First-principles data

compound & symmetry & system & functional & remark & result \\
\hline
orthorhombic Zr₂TiPt₄Si₄ & Immm, no. 71 & +2.4% axial strain in the [010] direction & DFT (r2SCAN) & - & DOS within ~0.4 eV of EF 0.346 states/eV per atom; elastic strain energy 6.613 meV per atom; σ (uniaxial, tension positive) 5.466 GPa \\
Gd3Al & P4mm & - & PBEsol+U & not the ground state & DOS within ~0.4 eV of EF 0.999 states/eV per atom; largest single-site spin moment (m_max) 7.082 Bohr magnetons \\
monoclinic Cu₂ZrTe₃ & P2₁/m, no. 11 & - & r2SCAN+D3(BJ) & - & DOS within ~0.4 eV of EF 0.133 states/eV per atom \\
rhombohedral Mo₆Pt₇ & R3̄m, no. 166 & - & DFT-PBEsol & - & DOS within ~0.4 eV of EF 0.886 states/eV per atom \\
orthorhombic AgPSe & Pnma, no. 62 & - & DFT-PBEsol & - & DOS within ~0.4 eV of EF 0.163 states/eV per atom \\
trigonal Nb₄MoSi₃C₈ & P3m1, no. 156 & (0001) biaxial strain, ε = +0.8% & hybrid DFT (HSE06) & doubtful: the average over energy may be far from the value at the Fermi level itself, and can even change the other way & DOS within ~0.4 eV of EF 0.338 states/eV per atom \\
tetragonal V₃S & I4̄2m, no. 121 & - & hybrid DFT (HSE06) & - & DOS within ~0.4 eV of EF 0.503 states/eV per atom \\
orthorhombic Ru₆Al₅P & Immm, no. 71 & - & hybrid DFT (HSE06) & - & DOS within ~0.4 eV of EF 0.417 states/eV per atom \\
tetragonal UPdSb₂ & P4/nmm, no. 129 & (001) biaxial strain, ε = +1% & DFT-PBEsol & - & DOS within ~0.4 eV of EF 1.797 states/eV per atom; largest single-site spin moment (m_max) 1.821 Bohr magnetons; elastic strain energy 2.000 meV per atom; mean biaxial stress (tension positive) 1.438 GPa \\
tetragonal CrInAl₂ & I4/mmm, no. 139 & - & DFT (r2SCAN) & - & DOS within ~0.4 eV of EF 0.288 states/eV per atom; largest single-site spin moment (m_max) 3.003 Bohr magnetons \\
rhombohedral Ga₇N₂As₃Sb₂ & R3m, no. 160 & - & DFT-PBEsol & - & DOS within ~0.4 eV of EF 0.161 states/eV per atom \\
tetragonal Pd₂Ni & I4/mmm, no. 139 & without spin polarization & WC & - & DOS within ~0.4 eV of EF 2.079 states/eV per atom \\